compound, method, remark, result
tetragonal CdZnTe2 (100) [zincblende (110)]/cubic CdSe (110) interface, r²SCAN+rVV10 with HSE06 band edges, not checked against measurements, valence band step from CdSe to CdZnTe2 0.75 eV; conduction band step from CdSe to CdZnTe2 0.89 eV
Sn(100) on ZrO2(−111) (baddeleyite structure), r²SCAN+rVV10, -, separation between the metal and substrate slabs 2.37 angstrom
"amorphous ZrO2 covered by crystalline Mo3WN4, with 7 interfacial O atoms per nm²", r²SCAN with HSE06 band edges, a learned potential made the glass; doubtful, Schottky barrier Φp 2.824 eV
PdSi in contact with c-BN (001), r2SCAN, -, energy per unit interface area 4.18 J m-2
amorphous Tb0.9Sc0.1O1.5 on 4H-SiC, r²SCAN with hybrid band edges, a learned potential made the glass; this method failed a lab check: barrier for electrons; 4f levels left out, electron barrier height -0.292 eV
trigonal Ag2F (01-11) on top of tetragonal AgGaSe2 (101), r²SCAN+rVV10, -, closest atomic contact across the interface 1.86 angstrom; interface dipole Δ -0.25 eV
tetragonal BaSe3 (001)/cubic LaAlO3 (100) interface, r²SCAN+rVV10 with HSE06 band edges, -, valence band step from LaAlO3 to BaSe3 1.59 eV; conduction band step from LaAlO3 to BaSe3 -1.42 eV
PbHfO3/PbZr0.25Ti0.75O3 interface grown on KNbO3(001), a dielectric-dependent hybrid + spin-orbit coupling, this method failed a lab check: barrier for electrons, conduction band step from PbHfO3 to PbZr0.25Ti0.75O3 -0.405 eV